DFT results

PBEsol gives NbMoCo4 [P-3m1] a bulk modulus B of 269 GPa.

HSE06 predicts that tetragonal PoSe [P4/mmm] has a bulk modulus B of 54 GPa.

MACE-MPA-0 (machine-learned potential) predicts that orthorhombic Ir5NbTa3 [Imm2] has a bulk modulus B of 264 GPa.

PBEsol gives SrZnGe [P-6m2] a bulk modulus B of 51 GPa.

PET-OMAD-S (machine-learned potential) gives monoclinic SnPb4S5 [C2/m] a bulk modulus B of 53 GPa.

PET-OMAD-S (machine-learned potential) predicts that Cu2TaNb3Sb6 [Fmm2] has a bulk modulus B of 128 GPa.

PBEsol gives tetragonal Al7Cu2Co5 [P4/mmm] a bulk modulus B of 172 GPa.

rVV10 predicts that monoclinic CrTa2Se6 [C2/m] has a bulk modulus B of 36 GPa.

HISS gives cubic Sc3MgS [Pm-3m] a bulk modulus B of 76 GPa.

PBEsol gives cubic Ag3CdCa4 [Im-3m] a bulk modulus B of 40 GPa.

r²SCAN gives orthorhombic Zn3Ni6VTa2 [Cmmm] a bulk modulus B of 192 GPa.

PET-MAD-S 1.6 (machine-learned potential) predicts that trigonal AlGa4InAs5N [P3] has a bulk modulus B of 74 GPa.